Computed values

r2SCAN with semicore states gives an O atom (bonded to 4 In at 2.09 to 2.36 Å) in amorphous In-Ga-Zn-O (In:Ga:Zn = 4:1:1) (melt-quench model no. 3, without defects) (remark: such values missed their lab check; a learned potential made the glass) an oxygen-17 quadrupolar coupling C_Q of 2.44 MHz. RPBE//r2SCAN+rVV10 gives the reaction AsH2C(CH3)3(g) → AsHC(CH3)3* + H* (dissociative adsorption) at the two atoms of the upper terrace's last dimer (bare Si and bare Si) on clean Si(001)-2x1, rebonded SB-stepped (periodic surface cell, 4.73 nm²) (remark: not checked against measurements; a bare dimer is flat rather than buckled in some state; other bonds change too; the steps were kept buckled, though a level form with spins is lower in some methods) a binding energy before reaction (negative if bound) of -0.72 eV. PBEsol predicts that Ga-doped polar orthorhombic ZrO₂ (Pca2₁) with Ga on 6.25% of cation sites and charge-compensating vacancies on 1.56% of O sites ((001)-oriented film, ε = +2% (biaxial), one Zr₃₀Ga₂O₆₃ special quasirandom structure, monodomain, x1 along the long cell axis, x3 along P referenced to fluorite) (remark: not checked against measurements) has a stiffness matrix element C11 of 229 GPa, a stiffness matrix element C22 of 334 GPa, a stiffness matrix element C33 of 340 GPa, a stiffness matrix element C23 of 113 GPa, a stiffness matrix element C13 of 79 GPa and a stiffness matrix element C12 of 70 GPa. r2SCAN+rVV10 predicts that a Si atom (bonded to 2 N and 2 C) of intact adsorbed SiMe2(NMe2)2 on surface-hydroxylated m-HfO₂(1̄11) (2.3 OH_t and 2.3 OH_br per nm²) (adsorption density 0.76 nm⁻²) has a smallest bond length d(Si–N) of 1.74 Å, a largest bonded Si–N distance of 1.81 Å, a smallest bond length d(Si–C) of 1.86 Å, a largest bonded Si–C distance of 1.87 Å and a z − z(top heavy atom of the adsorbate-free surface) of 2.2 Å. r2SCAN predicts that Cd_Au in fcc Au (remark: the same calculation in PBEsol missed its lab check) has a triply degenerate eigenvalue of the elastic dipole tensor (> 0 for dilatation of the crystal) of 1.7 eV. PBEsol (partly with r2SCAN force constants) + T-matrix and Boltzmann transport gives As on Zn's site in wurtzite ZnO (space group P63mc) (charge +1, no free-carrier scattering, 1e20 defects/cm³, averaged over directions) (remark: the same calculation in r2SCAN missed its lab check on dopants that give free carriers; the defect's scattering is probably a little low; rough, as an atom is too loosely held to be harmonic; rough, as it relaxed to another structure than r2SCAN's; that move may be an artifact of one k-point) a κph at 300 K for a 20 nm phonon-boundary scattering length of 7.89 W m-1 K-1, a κph at 300 K for a 100 nm phonon-boundary scattering length of 12.3 W m-1 K-1 and a κph at 300 K for a 1000 nm phonon-boundary scattering length of 15.3 W m-1 K-1. r2SCAN gives an O atom (bonded to 2 Ga and 1 Zn; 3.32 Å from the defect) at an O vacancy holding one H (charge -1; as H on metal; the missing O was bonded to 1 In and 2 Zn; nearest metals Zn at 1.9 Å, In at 2.2 Å, Zn at 2.4 Å, Ga at 3.0 Å and Zn at 3.5 Å) in amorphous-phase InGaZnO₄ (remark: not checked against measurements; a learned potential made the glass; metals trap two of the electrons, and in HSE06 such forms are almost never as stable as charge +1; without the cell's charged background, about 0.2 eV higher per unit of positive charge; with the core hole its sign may differ) an initial-state O 1s core-level binding energy shift relative to the O average in the defect-free film of 0.03 eV and an initial-state O 1s core-level binding energy shift relative to the same atom in the defect-free structure of 0.08 eV. RPBE on r2SCAN geometries gives Alᵢ in Nb₄N₃ (space group I4/mmm, No. 139) (remark: not checked against measurements) an Al defect formation energy (reference: elemental bulk Al) of 4.75 eV. r2SCAN gives AlRu (space group Pm3̄m, No. 221) ([110] tensile deformation with full transverse and shear relaxation) (remark: run without spin, though a magnetic state lies lower at the highest stress; past the first instability in r2SCAN) a true tensile stress at 32.5% strain of 37.5 GPa. HSE06 on r2SCAN geometries predicts that GaAs (F-43m) with C on 3.12% of the As sites (6.9×10²⁰ cm⁻³) (periodic array of neutral dopants, at the undoped r2SCAN lattice, no spin-orbit coupling) (remark: not checked against measurements) has a doping-induced valence band edge shift (aligned at the host cores) of 0.052 eV, a fraction of spectral weight preserved at the valence band edge of 98 %, an atom-projected weight of C at the valence band edge EV of 1.6 %, an energy shift of the bottom of the conduction band on doping, with the cores of the host atoms lined up of -0.131 eV, an unfolded weight at the conduction band edge Ec of 87 % and a C-projected weight of the conduction-band edge of 3.3 %. optB88-vdW//rev-vdW-DF2 gives CoCl adsorbed on the Si-precovered (15.4 nm⁻²), Co/Si-terminated (100) surface of CoSi (cell cross-section 1.56 nm^2) (remark: the same calculation in rev-vdW-DF2 missed its lab check on clean surfaces; the surface itself rearranges; the layer rearranges into a higher form than its reference, and a lower one may exist; an adsorbed state may be short-lived; the layer is metastable; the clean surface's cell may differ in width) an adsorption energy difference from the bare surface (positive if weaker) of -0.44 eV. optB86b-vdW on r2SCAN geometries gives Pt_Si in NiSi (space group Pnma, No. 62) (remark: not checked against measurements; may not be converged with the cell's size) a heat of solution of platinum (references: bulk Pt and bulk Si) of 1.19 eV.